DFT results

Al4Ti3C6 in No. 166; HSEsol; mean density of states in a window of roughly ±0.4 eV centred on EF 0.118 states/eV per atom